Computed values

amorphous Ta63Zr37 oxide by r2SCAN+rVV10 (remark: a learned potential made the glass) → mass density (ρ) 6.962 g/cm3, Young's modulus E 94.156 GPa, cation coordination number (mean) 5.961, average bond length d_avg 2.035 Å, formation energy -3.233 eV/atom
a-Ti₀.₇₄Ta₀.₁₉Ba₀.₀₇O₂.₀₂₅ by r2SCAN+rVV10 (remark: a learned potential made the glass) → harmonic specific heat at 100 K 0.192 J/(g K), harmonic specific heat at 150 K 0.300 J/(g K), harmonic specific heat at 200 K 0.385 J/(g K), harmonic specific heat at 250 K 0.450 J/(g K), harmonic specific heat at 300 K 0.497 J/(g K), harmonic specific heat at 400 K 0.560 J/(g K)
a-Ta₀.₇Zr₀.₃O₂.₃₅ by r2SCAN+rVV10 (remark: a learned potential made the glass; this method failed its lab check; its conductivities tend to be low) → thermal conductivity at 600 K from Allen-Feldman theory 0.894 W m-1 K-1
a-Ge₀.₀₆Sb₀.₂₄Se₀.₇ by r2SCAN+rVV10 (remark: a learned potential made the glass; its conductivities tend to be high) → Cahill–Pohl κ_min at 300 K 0.26 W m-1 K-1, high-temperature limit of the Cahill-Pohl minimum thermal conductivity 0.26 W m-1 K-1, longitudinal wave velocity 2.19 km s⁻¹, shear-wave velocity V_S 1.19 km s⁻¹
a-Ge₀.₂₁Si₀.₀₆Sb₀.₂₈Te₀.₄₅ by r2SCAN with HSE06's shift (remark: a learned potential made the glass; this method failed a lab check: Tauc gap, between like materials) → calculated optical band gap (Tauc) 0.580 eV
a-Hf–O (33.3 at.% Hf and 66.7 at.% O), Auᵢ center by HSE06 (remark: this method failed its lab check; a learned potential made the glass) → σ of ε(+3/+2) − E_VBM over sites 0.47 eV, σ of ε(+2/+1) − E_VBM over sites 0.24 eV, σ of ε(+1/0) − E_VBM over sites 0.31 eV, σ of ε(0/-1) − E_VBM over sites 0.48 eV, σ of ε(+3/+1) − E_VBM over sites 0.33 eV, σ of ε(+1/-1) − E_VBM over sites 0.36 eV
amorphous aluminum silicon tantalum oxynitride (Si/(Al+Si+Ta) = 0.4, Ta/(Al+Si+Ta) = 0.18, N/(N+O) = 0.21) by a learned potential → mass density (ρ) 3.801 g/cm3, atomic density (N) 75.744 atoms/nm³, mean coordination number (CN) of cations 4.311
amorphous Si47Te53 by r2SCAN+rVV10 (remark: a learned potential made the glass) → mass density (ρ) 4.151 g/cm3, Young's modulus E 27.619 GPa, mean coordination 2.943, average bond length d_avg 2.490 Å, formation energy 0.047 eV/atom
amorphous Zr60Bi40 oxide by r2SCAN+rVV10 (remark: a learned potential made the glass) → Cahill–Pohl κ_min at 300 K 0.75 W m-1 K-1, high-temperature limit of the Cahill-Pohl minimum thermal conductivity 0.81 W m-1 K-1, longitudinal wave velocity 4.17 km s⁻¹, shear-wave velocity V_S 2.22 km s⁻¹
amorphous Si64Zn23Zr13 oxide by r2SCAN+rVV10 (remark: a learned potential made the glass) → mass density (ρ) 3.184 g/cm3, Young's modulus E 69.663 GPa, cation coordination number (mean) 4.222, average bond length d_avg 1.780 Å, formation energy -2.793 eV/atom
amorphous aluminum hafnium oxynitride (Hf/(Al+Hf) = 0.46, N/(N+O) = 0.44) by r2SCAN+rVV10 (remark: a learned potential made the glass) → harmonic specific heat at 100 K 0.128 J/(g K), harmonic specific heat at 150 K 0.202 J/(g K), harmonic specific heat at 200 K 0.265 J/(g K), harmonic specific heat at 250 K 0.316 J/(g K), harmonic specific heat at 300 K 0.356 J/(g K), harmonic specific heat at 400 K 0.409 J/(g K)
a-Si–C–N (9 at.% Si, 85 at.% C and 6 at.% N, density 3.176 g/cm³) by r2SCAN+rVV10 (remark: a learned potential made the glass; the glass is under strong stress; this method failed its lab check; its conductivities tend to be low) → thermal conductivity at 600 K from Allen-Feldman theory 2.73 W m-1 K-1